r2SCAN on HSE06 geometries predicts that Al on Sn's site in rutile SnO2 (P42/mnm) (charge +1, spin 1, about C1 symmetry, nucleus: Sn with 6 O at 2.06 to 2.08 Å, 4.67 Å from the atom with the most spin) (remark: the isotropic part lacks core polarization) has an isotropic ¹¹⁹Sn hyperfine coupling constant A_iso of 21.8 MHz and an anisotropic ¹¹⁹Sn hyperfine coupling constant b (A∥ = a + 2b) of -0.56 MHz.